DFT results

When an O atom (bonded to 2 In and 2 Ga; to 2 In and 1 Ga without the defect; 3.60 Å from the defect) at interstitial H (charge -1; as a hydroxyl; nearest metals In at 2.7 Å, In at 2.9 Å, Ga at 3.1 Å, Ga at 3.2 Å and In at 3.2 Å) in amorphous InGaZnO_x (In/Ga/Zn molar ratio 1/2/1) is calculated with LAK on r2SCAN geometries (remark: such values missed their lab check; a learned potential made the glass; metals trap two of the electrons, and in HSE06 such forms are almost never as stable as charge +1; includes a lasting rearrangement of the glass; the sign means little, as η is near 1), the quadrupole coupling C_Q of ¹⁷O is -2.90 MHz.
When Ag on Zn's site next to Na on Zn's site in wurtzite ZnO [P63mc] (charge -1, spin 1/2, about Cs symmetry, nucleus: Ag with 4 O at 2.02 to 2.26 Å, part of the defect and with the most spin) is calculated with hybrid DFT (HSE06) (remark: transition-metal guests' couplings missed their lab check; sensitive to the k-mesh; rough, as it's sensitive to the k-mesh; the orbital term is left out, and may be large), the isotropic ¹⁰⁷Ag hyperfine coupling a is 21.1 MHz and the axial ¹⁰⁷Ag hyperfine coupling b (A∥ = a + 2b) is -29.1 MHz.
We ran RPBE at r2SCAN's lattice on an arsenic vacancy complexed with nitrogen replacing arsenic (V_As–N_As) in GaAs (charge +1, C1 symmetry, local vibrational mode: the 3rd highest of 3) (remark: the cell may be too small) and found that its harmonic wavenumber (64-site cell, one k-point) is 396 cm-1.
When initially clean Ru(10-10) after adsorption of 2.2 S atoms per nm² (0.92 nm² cell) is calculated with r2SCAN+rVV10 (remark: r2SCAN+rVV10's magnetism here may be an artefact), the mean Bader charge (added S bonded to 4 Ru) is -0.55 e and the mean S-Ru bond length (added S bonded to 4 Ru) is 2.384 Å.
We ran rev-vdW-DF2 on the formation of adsorbed molybdenum and bromine atoms from adsorbed MoBr on silicon-terminated hexagonal MoSi₂(10-11) (remark: this method missed its lab check; no saddle, and the path may rise further) and found that its energy of the proposed path's top above the adsorbed reactant is 0.75 eV.
We ran DFT (r2SCAN) on interstitial H near the SiO₂/Si(001) interface (0.5 Å into the Si from interface 1, bonded to 2 Si at charge +1, bonded to 1 Si at charge -1, Fermi level at the VBM of Si, against H2 molecules) (remark: one site in one model; its depth differs with its charge; not checked against measurements) and found that its formation energy (charge +1) is 0.77 eV and its formation energy (charge -1) is 1.93 eV.
When an O atom (neighbours Zn at 1.95 Å (which has 5 O), Ga at 1.95 Å (5 O), In at 2.06 Å (6 O); 2.4 Å from the defect) at interstitial H (charge -1; as H on metal; nearest metals Ga at 1.7 Å, In at 1.8 Å, Zn at 3.0 Å, In at 3.0 Å and Zn at 3.1 Å) in amorphous InGaZnO_x (In/Ga/Zn molar ratio 2/1/2) is calculated with HSE06 on r2SCAN geometries (remark: such values missed their lab check; a learned potential made the glass; usually not the lowest form at this charge; includes a lasting rearrangement of the glass), the quadrupole coupling C_Q of ¹⁷O is 5.30 MHz and the field-gradient asymmetry η is 0.45.
When the reaction SiH2Cl2* → SiH2Cl* + Cl* on Si-terminated TaSi2(10-12) precovered with 7.9 Br per nm² (1.53 nm² cell) is calculated with optB88-vdW//rev-vdW-DF2 (remark: the same calculation in rev-vdW-DF2 missed its lab check on clean surfaces' barriers; the layer has a lower arrangement that the search missed; the surface itself rearranges; the layer rearranges into a higher form than its reference, and a lower one may exist; may include a further rebuilding of the surface; only an estimate, as no saddle converged), the energy of the transition state relative to the gas-phase reactant is 2.18 eV.